Simulation summary

We ran TPSS on the (100) face of ordered Si0.5Ge0.5 in C2, #5 (H-terminated 7.9 Å slab) and found that its valence band maximum below the vacuum level is 5.07 eV.

When the (110) face of RuCuAl3 in I4mm, #107 (film thickness 8.8 Å) is calculated with BLYP (remark: doubtful: it includes the strain energy of another functional's geometry), the surface energy γ is 0.58 J/m^2.

We ran PBEsol on a slab model of the (001) surface of Pt2NiCu3 (slab thickness of about 11 Å, indexed in the ordered cell, Cu atoms nearest the surface replaced with Fe) and found that its work function φ is 5.21 eV.

We ran PBEsol on the (001) face of K2IrCl2Br4 in C2/m, #12 (film thickness 11.7 Å) and found that its density of states within about 0.2 eV of the Fermi energy is 0.748 states/eV per atom, its spin polarization near the Fermi level is -53.42 % and its largest atomic spin magnetic moment is 0.503 Bohr magnetons.

We ran HSE06 on Se substituting for Br in Sr4BiTe2Br in I4/mmm (1 in 4) (remark: doubtful: the cells may be in different spin or electronic states, so their differences needn't come from the stated change) and found that its computed largest spacing between adjacent energy levels near the Fermi level is 1.578 eV.

When ZnGa2O4 in Imma, #74 is calculated with AM05, the computed largest spacing between adjacent energy levels near the Fermi level is 1.467 eV and the computed E_gap (HOMO-LUMO) is 1.467 eV.

When PbGeSe2 in Cm, #8 is calculated with LDA, the average volume per atom is 25.3 Å³/atom.

When the (100) face of FeRh2Sn in I4/mmm, #139 (film thickness 8.2 Å) is calculated with PBEsol+DMFT, the largest paramagnetic-state d-shell local moment at long times is 2.944 Bohr magnetons and the largest instantaneous d-electron local moment is 3.043 Bohr magnetons.

We ran PBEsol on Bi at the Se position in BaTeSe2 in P4mm, #99 (Bi doping level: 12.5%) (remark: doubtful) and found that its density of states within about 0.4 eV of the Fermi energy is 0.295 states/eV per atom.

When a neutral C-site vacancy in Sc8C3N in R-3m, #166 (supercell size: 24 atoms, reference: pure elements) is calculated with PBEsol, the E_form is 1.90 eV.

When BaCaIrGa in R3m, #160 is calculated with PBEsol, the lowest Γ-point phonon frequency excluding acoustic modes (imaginary reported as negative) is 60.86 cm^-1.

We ran vdW-DF2 on the (100) surface of ScAgGa in Immm (4.5 Å film) (remark: doubtful: it includes the strain energy of another functional's geometry) and found that its surface energy γ is 0.79 J/m^2.

When Pt at the In position in InGaZnO4 in R3m, #160 (1 of 4 replaced) is calculated with r²SCAN, the M_tot per cell is 0.906 Bohr magnetons and the largest atomic spin magnetic moment is 0.538 Bohr magnetons.

When the (110) face of ScAuZnIn in F-43m, #216 (film thickness 9.4 Å) is calculated with PET-OMat-S (machine-learned potential), the surface energy γ is 0.80 J/m^2.

We ran LDA on BeH2 in I-42d, #122 and found that its computed smallest direct gap is 6.835 eV.

We ran HSE06 on a neutral Li interstitial defect in Cs4Au2AsBi in Amm2, #38 (supercell size: 32 atoms, reference: pure elements) (remark: doubtful: it includes the strain energy of another functional's geometry) and found that its E_form is 1.19 eV.

When Ti substituting for V in V2Ir9Zn in P4/mmm (1 in 8) is calculated with HSE06, the substitution energy E_sub is -0.89 eV.

When the (11-20) surface of KTlO2 in R-3m (8.6 Å film) is calculated with LAK, the electron affinity is 3.07 eV.

When a slab model of the (100) surface of SrCuZnGe2 (slab thickness of about 9 Å, indexed in the ordered cell, Zn atoms nearest the surface replaced with Cd) is calculated with r²SCAN, the density of states within about 0.2 eV of the Fermi energy is 0.466 states/eV per atom.

When a neutral Rh-site vacancy (site 1 of 3) in La2Rh4AlGe3 in P-4m2, #115 (30 atoms/cell) is calculated with r2SCAN+D3(BJ)-ATM+SOC, the density of states within about 0.4 eV of the Fermi energy is 0.592 states/eV per atom.

We ran PBEsol on Se at the Cu position (site 1 of 2) in kesterite Cu2ZnSnS4 (1 of 8 replaced) (remark: doubtful) and found that its M_tot per cell is 0.434 Bohr magnetons and its largest atomic spin magnetic moment is 0.116 Bohr magnetons.

We ran r2SCAN+rVV10 on As at the Se position (site 4 of 4) in Mg3Pb4S3Se4 in Cm, #8 (1 of 12 replaced) (remark: doubtful: the moment doesn't fit the electron count, so bands are partly filled on this k-mesh) and found that its M_tot per cell is 0.556 Bohr magnetons and its largest atomic spin magnetic moment is 0.121 Bohr magnetons.

When the (110) surface of LaOH in F-43m (11.9 Å film) is calculated with r²SCAN, the electron affinity is 0.93 eV.

When the (11-20) face of Zr2S3 in R-3, #148 (film thickness 9.2 Å) is calculated with HSE06, the work function φ is 4.62 eV.